Task: estimate the HSE06 result for vanadium (V, which isn't a vacancy) on Si's site in 3C-SiC (space group F-43m) (3C polytype, charge 0, spin 1/2, about D2d symmetry).
Answer: combined contribution of all carbon atoms to the net spin magnetisation -0.07 electrons, combined contribution of all silicon atoms to the net spin magnetisation 0.06 electrons and combined contribution of all vanadium atoms to the net spin magnetisation 1.01 electrons